First-principles data

Within PBEsol, the band of the Hf-Cl stretch of Cl bonded to Hf (one mode per cell) at the reacting site after the step HfCl4 → HfCl3* + Cl* on bare α-quartz SiO2(0001), closed by siloxane bridges (1.4 nm² cell) (remark: the product may have lower forms) is found to have a mean length of the stretching bonds of 2.296 Å.

Within PBEsol, the band of the symmetric N-H stretch of NH2 bonded to Si (4 modes per cell) on Si(100)-(2×1) with 0.5 ML NH2 and 0.5 ML H (one of each on every dimer, NH2 all on one side of the row) (1.2 nm² cell) is found to have a mean length of the stretching bonds of 1.024 Å.

Within rev-vdW-DF2, the band of the antisymmetric C-H stretch of CH3 bonded to Si (4 modes per cell) at the reacting site after the step N-H* + SiMe3Cl → N-SiMe2Cl* + CH4 on β-Si3N4(0001) with 6.0 NH2 and 6.0 NH per nm² (1.5 nm² cell) (remark: the product may have lower forms) is found to have a mean length of the stretching bonds of 1.102 Å.

Within PBEsol, the band of the C-C stretch of CH3 bonded to C (one mode per cell) at the reacting site after the step O-H* + Hf(MeCp)2Me(OMe) → O-Hf(MeCp)2(OMe)* + CH4 on hydroxylated α-Al2O3(0001) (15.3 bridging OH/nm²) (1.4 nm² cell) (remark: the product may have lower forms) is found to have a mean length of the stretching bonds of 1.495 Å.